Formula, Space group, System, Method, Magnetic moment of Ag (at the transition state) [μB], Relaxation volume (at the transition state) [Å³], Shortest Ag-Ta distance (at the transition state) [Å], Shortest Ag-Al distance (at the transition state) [Å]
hexagonal tantalum aluminum carbide Ta2AlC, #194, "vacancy-mediated Ag diffusion, Al-site substitutional–vacancy pair, vacancy also on the Al site", DFT (r2SCAN), 0, 4.8, 2.86, 2.96